DFT results

SiHMe3 adsorbed on Mo(110), with half a layer of O in threefold hollows (2×1), not dissociated, surface concentration 0.89E14 cm-2 | r2SCAN+rVV10 (remark: at best metastable, as a reacted form is lower in r2SCAN+rVV10) | length of the shortest adsorbate-to-surface H-Mo bond: 1.99 Å | largest Δr(Si–H) upon adsorption: 0.093 Å | largest Δr(Si–C) upon adsorption: -0.016 Å